Simulation summary

Crystal, Case, Functional, α minus β electron population on the first reactant's atoms
the transition state of the gas-phase oxygen transfer IrCp + N2O → IrOCp + N2, triplet path, ωB97X-D3(BJ), 1.06
transition state for the gas-phase abstraction reaction AlH(CH₃)₂ + CF₃ → Al(CH₃)₂ + CHF₃, doublet path, ωB97X-D3(BJ), 0.51